Compound; Symmetry; Case; Theory; Remark; Net magnetic moment [μB/atom]
Zr₂TiAg₃; P4/mmm; fixed Zr₂TiZn₃ cell; HSE06; -; 0.53
LuCo₂As₂; I4/mmm; -; HSE06; -; 0.38
Ni3Pt4Cu; P4/mmm; -; MS0; -; 0.56
RbIrSbO₆; P312; shear strain of +5.4% between the [112̄0] and [0001] directions; r2SCAN; -; 0.33
Rh4NiCu; P3m1; -1.6% uniaxial strain along [0001]; SCAN+rVV10; -; 0.37
MnTl₁₂; Im3̄; -; OFR2; -; 0.31
Sr₂RuPbO₆; P4/mmm; -; LDA; -; 0.24
NbRuCoGa; F4̄3m; fixed NbRuCoAl cell; WC; -; 0.25
V₂MoS₆; P6̄m2; -; sX-LDA; -; 0.23
MoIr₃Co₂; C2/m; -; r2SCAN; -; 0.52
MnPtNiGa; F4̄3m; -; r2SCAN; -; 1.13
Co₃InSn₂; P4mm; -; vdW-DF-C09; -; 0.60
TiMoReS₆; P3m1; at 2 gigapascals; r2SCAN; -; 0.08
Ru2CoSi; F-43m; on the lattice of Fe2CoSi; LDA; -; 0.38
Bi₃CrNbO₉; P2₁; -; r2SCAN; -; 0.14
LaCrH6; R-3m; -; PBEsol; not the ground state; 0.38